crystal	symmetry	theory	formation energy [eV per atom]
monoclinic Mn3O8Pb2	C2/m, No. 12	PBE	-1.55
rhombohedral Ga3Li2MnNi4	R-3m, No. 166	r2SCAN	-0.29
monoclinic Cl2NbSe2	C2/m, No. 12	vdW-DF-cx	-1.04
tetragonal Au6Ga3Rh2	I4/mmm, No. 139	r2SCAN	-0.26